Within r²SCAN+rVV10, gallium-doped Al₀.₇₅Sc₀.₂₅N, hexagonal BN-like polymorph with planarity enforced, 16.7% cation-site doping (fully relaxed Al₂₈Sc₁₂Ga₈N₄₈ supercell, one special quasi-random structure) is found to have a N effective coordination number of 4.5 and an average bond length of N of 2.003 Å.

wurtzite GaN with Mg on 37.5% of the cation sites and W on 12.5% of the cation sites (stress-free, one quasi-random Ga24Mg18W6N48 cell) was studied in r²SCAN+rVV10, where its N effective coordination number equals 3.6 and its average bond length of N equals 1.962 Å.